formula & system & functional & remark & result \\
\hline
surface-hydroxylated m-HfO$_2$($\bar{1}$11) (2.3 OH_t and 2.3 OH_br per nm²) & surface O atom (bonded to Hf, and to Hf of the adsorbate; accepting an H bond from O; level with the adsorbate-free surface's top heavy atom) beside the adsorbed product of the step O-H* + Hf(OMe)4 → O-Hf(OMe)3* + MeOH, θ = 0.76 nm⁻² & PBEsol ΔSCF on r²SCAN+rVV10 geometries & its lab check passed, but had no case like this; the product may have lower forms & core-level O 1s binding energy (from the vacuum level of the adsorbate-free surface, calibrated to one measured line) 535.16 eV; core-level O 1s binding-energy shift (relative to the substrate's own line) -0.19 eV \\
Ru(0001) with a quarter monolayer of atomic oxygen adsorbed at hcp hollows in a (2×2) arrangement & surface O atom (bonded to Ru, and to Si of the adsorbate; 0.8 Å above the adsorbate-free surface's top heavy atom) beside reacted SiHCl3 (split into Cl2Si (on O and Ru), H (on Ru) and Cl (on Ru)), θ = 0.99 nm⁻² & r²SCAN+rVV10 & other products may be lower & bond length O-Ru 2.04 Å; bond length O-Si (to the adsorbate) 1.61 Å \\
aqueous cleavage of the Si-Si bond of SiH3-SiH3 (a cluster model of silicon) by HF with HCl & 3 more waters included explicitly, 1 mol dm⁻³ etchant with its components already associated, proceeds directly with no adduct & LC-ωPBE-D3(BJ)/SMD//B3LYP-D4 & this method missed its lab check & Gibbs energy barrier at 25 °C (largest rise from the reactants or any minimum reached first) 123.8 kJ/mol; log10 of the Eyring rate per bond in s⁻¹ (25 °C, 1 mol/L of preassociated etchant) -8.9 \\
clean Cu(111) vs. amorphous SiO$_2$ with 4.1 OH/nm² & initial uptake of (cyclopentadienyl)tris(dimethylamido)hafnium after the inhibitor butylphosphonic acid (100 Pa; a full layer wherever it stays), precursor gas at 10 Pa & transition-state theory on r²SCAN+rVV10 (no better than guessing on published processes) & this method missed its lab check on sticking probabilities; first steps on ideal surfaces, not a film's selectivity; one patch of a glass that a learned potential made; the limits are for a further step that takes 1 s or no time; the slab has a lower form; this approach missed its lab check on selectivity; uptake on Cu(111) is rough; uptake on SiO2 is rough & lower limit of log10 of the uptake rate on Cu(111) over that on SiO2 (150 °C) -42.2; lower limit of log10 of the uptake rate on Cu(111) over that on SiO2 (250 °C) -34.1; lower limit of log10 of the uptake rate on Cu(111) over that on SiO2 (350 °C) -28.2; upper limit of log10 of the uptake rate on Cu(111) over that on SiO2 (150 °C) -8.7; upper limit of log10 of the uptake rate on Cu(111) over that on SiO2 (250 °C) -6.6; upper limit of log10 of the uptake rate on Cu(111) over that on SiO2 (350 °C) -5.1 \\
beta-Ga$_2$O$_3$ & $\mathrm{N_{O}}$–$\mathrm{Va_{O}}$ complex, charge 0, spin 1/2, on the O site with 3 Ga at a mean 1.91 Å and the O site with 4 Ga at a mean 2.01 Å, about Cs symmetry, nucleus: O with 3 Ga at 1.84 to 1.95 Å, 1.85 Å from the atom with the most spin, mean of 2 alike & PBEsol on HSE06 geometries & this charge is never the stable one & isotropic ¹⁷O hyperfine coupling a -47.4 MHz; axial ¹⁷O hyperfine coupling b (A∥ = a + 2b) -9.13 MHz; quadrupole coupling eQVzz/h of ¹⁷O 6.61 MHz; net spin on the atom (in its Voronoi cell) 0.060 electrons \\
gas-phase dissociative electron attachment e⁻ + GeEt4 → GeEt3 + C2H5⁻ & - & r²SCAN-D4//ωB97X-D3(BJ) & not checked against measurements & thermochemical threshold energy at 0 K 3.40 eV \\
wurtzite Al$_{0.67}$Sc$_{0.33}$N doped with 16.7% La on the cation sites & (0001) film, equibiaxial strain +1%, one SQS realization, cell contents Al$_{24}$Sc$_{16}$La$_8$N$_{48}$ & DFT-LDA & not checked against measurements & static permittivity perpendicular to c (at fixed strain) 14.03; static permittivity along c (at fixed strain) 18.04 \\
monoclinic β-Ga$_2$O$_3$ (C2/m) with 8.33% of the Ga atoms replaced by Lu (3.2×10²¹ cm⁻³) & periodically repeated neutral dopants, site with 6 O neighbors, r2SCAN lattice constants of the pristine host, no SOC & LAK on r²SCAN geometries & not checked against measurements & band velocity relative to the undoped band's (corrected for the array's band folding, conduction band, at the level that one electron per dopant would reach) 0.99; spectral weight kept by the unfolded band (conduction band, at the level that one electron per dopant would reach) 92 %; share of the band on Lu (conduction band, at the level that one electron per dopant would reach) 2.1 %; share of the band on the replaced atom before doping (conduction band, at the level that one electron per dopant would reach) 4.0 % \\